At the RPBE level, tsumoite (BiTe) (remark: on (0001)) shows an EDL capacitance calculated with the RPBE functional of 8.8 μF/cm² and a potential of zero charge (RPBE) of -0.32 V.
According to RPBE, Fe5Ni3 in Cmmm (remark: on (221)) has an EDL capacitance calculated with the RPBE functional of 22.6 μF/cm² and a potential of zero charge (RPBE) of -0.24 V.
At the RPBE level, W2B in I4/mcm (remark: on (001)) shows an EDL capacitance calculated with the RPBE functional of 17.2 μF/cm² and a potential of zero charge (RPBE) of 0.06 V.
According to RPBE, Cu7LiNi4 in P-1 (remark: on (−121)) has an EDL capacitance calculated with the RPBE functional of 17.2 μF/cm² and a potential of zero charge (RPBE) of -0.49 V.
According to RPBE, Pd2Rh3 in R-3m (remark: on (0001)) has an EDL capacitance calculated with the RPBE functional of 14.9 μF/cm² and a potential of zero charge (RPBE) of 0.19 V.
According to RPBE, Ge2Pd3 in Cmcm (remark: on (130)) has an EDL capacitance calculated with the RPBE functional of 14.8 μF/cm² and a potential of zero charge (RPBE) of -0.23 V.